Computed values

r2SCAN meta-GGA gives neutral interstitial Sn (Sn_{i}) in SnGe3Si2N8 [C2, no. 5] (28-atom simulation cell, with respect to the elemental phases) (remark: doubtful: it includes the strain energy of another functional's geometry) a ΔEf of 7.91 eV. DFT (PBEsol) gives a neutral vacancy on the Ti sublattice (V_{Ti}) (site 1 of 4) in Hf3ZrTi4Si8 [Pm, no. 6] (32-atom simulation cell, with respect to the elemental phases) a ΔEf of 3.52 eV. DFT-LDA predicts that neutral antisite Pd on the As sublattice (Pd_{As}) in pyrite-type palladium diarsenide (24-atom supercell, Pd-rich conditions) has a ΔEf of 1.03 eV. rSCAN gives a neutral vacancy on the Al sublattice (V_{Al}) (site 2 of 6) in Al2PAs [Pm, no. 6] (24-atom simulation cell, with respect to the elemental phases) (remark: doubtful: it includes the strain energy of another functional's geometry) a ΔEf of 3.90 eV. r2SCAN meta-GGA gives a neutral Cs vacancy (site 2 of 2) in Cs2ZrBr3I3 [R3m] (36-atom cell, from the pure elements) a ΔEf of 4.77 eV. DFT (PBE) gives a neutral vacancy on the Cu sublattice (V_{Cu}) in BiCuSeO [P4/nmm, no. 129] (32-atom simulation cell, with respect to the elemental phases) a ΔEf of 0.07 eV. DFT (PBEsol) gives a neutral vacancy on the Mg sublattice (V_{Mg}) (site 2 of 2) in Mg2CdZnS4 [R3m, no. 160] (32-atom simulation cell, with respect to the elemental phases) a ΔEf of 5.74 eV. DFT (PBEsol) gives neutral antisite Cd on the Zn sublattice (Cd_{Zn}) in Cd2HgZnS4 [P3m1, no. 156] (32-atom simulation cell, with respect to the elemental phases) a ΔEf of 0.17 eV. DFT (PBE) predicts that a neutral vacancy on the O sublattice (V_{O}) (site 2 of 2) in YLuO3 [R32, no. 155] (30-atom simulation cell, with respect to the elemental phases) has a ΔEf of 6.57 eV. PET-OMat-S+D3(BJ) (machine-learned potential) gives a neutral S vacancy (site 4 of 7) in W2Mo2SeS7 [Cm] (24-atom cell, from the pure elements) a ΔEf of 3.68 eV. DFT (PBEsol) predicts that a neutral Al vacancy in Ga2AlPAs2 [I-4m2] (30-atom cell, from the pure elements) has a ΔEf of 3.67 eV. DFT (PBEsol) predicts that a neutral vacancy on the Pt sublattice (V_{Pt}) in ZrPtSi2 [Pmc21, no. 26] (32-atom simulation cell, with respect to the elemental phases) has a ΔEf of 2.47 eV. LAK predicts that a neutral vacancy on the Na sublattice (V_{Na}) (site 2 of 2) in beta-sodium disulfide [P63/mmc, no. 194] (32-atom supercell, S-rich conditions) (remark: doubtful: it includes the strain energy of another functional's geometry) has a ΔEf of 0.61 eV. DFT (PBE) gives a neutral Se-on-Hg antisite (next to 4 Se) in Hg3Zn3Se5Te [P3m1] (36-atom cell, from the pure elements) (remark: doubtful: it includes the strain energy of another functional's geometry) a ΔEf of 1.36 eV. rev-vdW-DF2 gives a neutral vacancy on the Bi sublattice (V_{Bi}) in GeBiSbTe4 [R3m, no. 160] (28-atom simulation cell, with respect to the elemental phases) a ΔEf of 1.95 eV. r2SCAN meta-GGA gives a neutral Sn-on-S antisite (next to 1 Sn) in SrSnS3 [Pnma] (40-atom cell, from the pure elements) a ΔEf of 3.86 eV. revPBE predicts that a neutral vacancy on the Sb sublattice (V_{Sb}) (site 2 of 3) in BiSb3Te6 [Cm, no. 8] (30-atom simulation cell, with respect to the elemental phases) (remark: doubtful: it includes the strain energy of another functional's geometry) has a ΔEf of 1.37 eV. DFT (PBEsol) predicts that a neutral vacancy on the Cl sublattice (V_{Cl}) in K3BaSe2Cl [P4/mmm, no. 123] (28-atom simulation cell, with respect to the elemental phases) (remark: doubtful) has a ΔEf of 4.20 eV. DFT (PBE) gives a neutral vacancy on the Al sublattice (V_{Al}) in Ti2AlC MAX phase (32-atom simulation cell, with respect to the elemental phases) a ΔEf of 2.87 eV. DFT-LDA gives a neutral Ca interstitial in CaCN2 [R-3m] (32-atom cell, from the pure elements) a ΔEf of 1.71 eV. AM05 predicts that neutral antisite Li on the Ge sublattice (Li_{Ge}) in LiB4Ge [Pmmm, no. 47] (24-atom simulation cell, with respect to the elemental phases) (remark: doubtful: it includes the strain energy of another functional's geometry) has a ΔEf of -1.36 eV. DFT (PBEsol) gives neutral antisite Pb on the Br sublattice (Pb_{Br}) in HPbOBr [Pnma, no. 62] (32-atom simulation cell, with respect to the elemental phases) a ΔEf of 4.39 eV. PBE+D3(BJ) predicts that a neutral vacancy on the W sublattice (V_{W}) (site 1 of 4) in W4S5Se3 [Cm, no. 8] (24-atom simulation cell, with respect to the elemental phases) has a ΔEf of 5.51 eV. DFT (PBEsol) predicts that the neutral Cu interstitial (Cu_{i}) in α-cristobalite silica [P41212, no. 92] (24-atom supercell, O-rich conditions) has a ΔEf of 4.11 eV.